LiAlOS (Pmc2_1) / r2SCAN / n(Al 3p) per atom summed over filled states 1.1 / Al 3p-band center vs. VBM (occupied states) -4.76 eV / n(O 2p) per atom summed over filled states 5.3 / O 2p-band center vs. VBM (occupied states) -3.39 eV / n(S 3p) per atom summed over filled states 5.0 / S 3p-band center vs. VBM (occupied states) -1.70 eV
K5AuO2I2 (Pbam) / r2SCAN+rVV10 / O-site V_zz 10.8 ×10²¹ V/m² / η of the EFG at O 0.03 / magnitude of C_Q(O) 6.71 MHz / highest pure quadrupole resonance frequency of oxygen 2.01 MHz / I-site V_zz 2.58 ×10²¹ V/m² / η of the EFG at I 0.08
CsNaMg2P2 (P4mm) / r2SCAN+rVV10 / energy above hull (E_hull) 46 meV per atom / cohesive energy 2.85 eV per atom / calculated density 2.76 g/cm³
Cs3RbZn2Ge2 (Pm) / r2SCAN shifted to the HSE06 gap / computed absorption edge offset above E_g 0.13 eV / direct-transition absorption onset at α = 10 × 10⁴ cm⁻¹ 1.54 eV / direct-transition absorption coefficient α(589 nm) 34 per μm / ideal solar conversion efficiency of a 0.5 micron thick PV cell without phonon-assisted absorption 24.8 %
Ca2RhCu3Ge4 (P-4m2) / r2SCAN / small-sphere absorption in water over the 400–700 nm range 27 μm²/μm³ / small-sphere absorption in water over the 700–1350 nm range 4.0 μm²/μm³
Rb3Gd(BO3)2 (P-3m1) / r2SCAN + spin-orbit coupling / spin-only saturation magnetization μ₀M_s 0.42 T
Li4NpO5 (I4/m) / r2SCAN shifted to the HSE06 gap / n(E ⊥ c) at 589 nm 2.04 / index of refraction along c at a wavelength of 589 nm 1.94
Ti3O5F (P-1) / r2SCAN+U / n(Ti 3d) per atom summed over filled states 1.9 / Ti 3d-band center vs. VBM (occupied states) -4.96 eV / n(O 2p) per atom summed over filled states 4.9 / O 2p-band center vs. VBM (occupied states) -4.70 eV / n(F 2p) per atom summed over filled states 5.6 / F 2p-band center vs. VBM (occupied states) -7.26 eV